Calculated properties

- AlH₂* + CuCl* → AlH₂Cl* + Cu* on Al/Cu-terminated η2-CuAl(001) (b < c < a setting): r²SCAN+rVV10//rev-vdW-DF2 (remark: this method puts whole depositions too far uphill) reaction energy (each species adsorbed separately) 0.32 eV
- hydrogenated amorphous silicon (a-Si:H) containing 10% hydrogen (H₁₂Si₁₀₈ supercell), reaction Si-H + HCl → Si-Cl + H2 of one molecule with one Si-H bond, at one 1.49 Å bond picked as typical, with the attacked Si bonded to 2 H and 2 Si, and the leaving H to 1 Si: r²SCAN on r²SCAN+rVV10 geometries (remark: the same calculation in r2SCAN+rVV10 missed its lab check on reaction energies; a learned potential made the glass; some cells of the glass have a lower form) reaction energy (from the free gas and the empty glass, with the by-product removed to the gas, negative if favourable) 0.00 eV
- elementary step N(CH₃)₃* → CH₃N(CH₂)CH₃* + H* at the Al/Ru-terminated (110) surface of RuAl: optB88-vdW//rev-vdW-DF2 (remark: not checked against measurements) reaction energy (each species adsorbed separately) -0.07 eV
- reaction C2* → 2 C* on Al/Co-terminated CoAl(110) precovered with 14.3 Al per nm², 0.91 nm² cell: rev-vdW-DF2 (remark: not checked against measurements; an adsorbed state may be short-lived; the surface itself rearranges) reaction energy (each species adsorbed separately) -0.75 eV
- surface step Al(CH₃CH(CH₂)CH₃)* + H* → Al* + CH₃CH(CH₃)CH₃* on the Al-terminated NiAl(100) surface: rev-vdW-DF2 (remark: this method puts whole depositions too far uphill) reaction energy (each species adsorbed separately) 0.27 eV
- SiH₂Cl₂* → SiH₂Cl* + Cl* on the Ni-terminated (100) surface of δ-Ni₂Si (b < a < c setting) with 5.7 CO/nm² preadsorbed, 1.05 nm² cell: RPBE//rev-vdW-DF2 (remark: not checked against measurements; the layer rearranges into a higher form than its reference, and a lower one may exist; an adsorbed state may be short-lived) reaction energy (each species adsorbed separately) 0.07 eV
- reaction of surface-bound NH₂ with one oxygen adatom to yield NH and OH, both adsorbed, on the Si-terminated (210) face of HfSi (b axis shortest, a axis longest): rev-vdW-DF2 (remark: not checked against measurements) reaction energy (each species adsorbed separately) 0.24 eV
- reaction CH₃OH* → CH₂OH* + H* on Ru(0001) precovered with 2.9 TMM per nm², 1.02 nm² cell, tmm: trimethylenemethane: rev-vdW-DF2 (remark: not checked against measurements) reaction energy (each species adsorbed separately) 0.19 eV
- Ti(CH₃)₂_ads + H_ads → Ti(CH₃)_ads + CH₄_ads on mixed Si/Ti-terminated C54-TiSi₂(131) (a < b < c): RPBE//rev-vdW-DF2 (remark: this method puts whole depositions too far uphill) reaction energy (each species adsorbed separately) 0.38 eV
- the reaction Ir(acac)3* → Ir(CH3C(O)CHC(CH2)O)(acac)2* + H* on Ir(100), acac: acetylacetonate: rev-vdW-DF2 (remark: this method puts whole depositions too far uphill) reaction energy (each species adsorbed separately) -1.65 eV
- O₂* → 2 O* on Cl-precovered Rh(211) (5.6 Cl/nm²), 1.07 nm² cell: optB88-vdW//rev-vdW-DF2 (remark: not checked against measurements; an adsorbed state may be short-lived) reaction energy (each species adsorbed separately) -1.77 eV
- clean AlAs(001)-c(4×4)β surface, reaction H2(g) → H* + H* (dissociative adsorption) at the two atoms of one dimer (bare As and bare As), the dimer is the middle one of its block, 1.28 nm² cell: RPBE//r²SCAN+rVV10 (remark: not checked against measurements; other bonds change too) reaction energy (from the separated reactants to the product) 1.41 eV
- reaction Al(CH3)3* → Al(CH3)2* + CH3* on Al-terminated θ-CuAl2(001) precovered with 1.1 iPr-amd per nm², 1.83 nm² cell, iPr-amd: N,N'-diisopropylacetamidinate: optB88-vdW//rev-vdW-DF2 (remark: this method puts whole depositions too far uphill) reaction energy (each species adsorbed separately) -0.10 eV
- SnO₂ in non-crystalline form, reaction Sn-O + H2O → Sn-OH + H-O of one molecule with one Sn-O bond, lowest found in a search over such bonds: r²SCAN+rVV10 (remark: this method missed its lab check on reaction energies; a learned potential made the glass; the search is unsure in glasses with a metal; the attacked bond doesn't fully break) reaction energy (from the free gas and the empty glass, negative if favourable) -1.64 eV
- dissociation of adsorbed HCOOH into adsorbed CHOH and O on C₆H₆-precovered Mo(321) (1.2 C₆H₆ per nm²), 1.67 nm² cell: r²SCAN+rVV10//rev-vdW-DF2 (remark: not checked against measurements) reaction energy (each species adsorbed separately) -1.19 eV
- β-Si₃N₄(0001) terminated with 6.0 NH₂/nm² and 6.0 NH/nm², etch step (*N)2SiF2 + HF(g) + HF(g) → (*N)SiF3 + *NH + HF(g) (HF breaking the Si-N back bond, with a second HF as the proton's relay; once the site has reacted with 1 HF; the site also has a dative bond to *NH2), 1.50 nm² cell: RPBE//r²SCAN+rVV10 (remark: not checked against measurements; other bonds change too) reaction energy (from the separated reactants to the separated products, at the best site found) -1.49 eV